## CaAg2Na2Cl6 (C2/m)
r²SCAN+rVV10 results
electron mass (at 18° from the normal to the ab plane): 0.40 m_e
electron mass (along b): 0.41 m_e
electron mass (at 18° from a): 0.43 m_e

## FeWO4 (Cmmm)
r²SCAN+U results
electron mass (along c): 1.4 m_e
electron mass (along a): 1.9 m_e
electron mass (along b): 5.1 m_e

## MnRbCs2F6 (I4/m)
r²SCAN+U results
electron mass (in the ab plane): 3.3 m_e

## C19H15NO3S (P-1)
r²SCAN+rVV10 results
electron mass (along [110]): 2.0 m_e
electron mass (at 3° from [1−10]): 22 m_e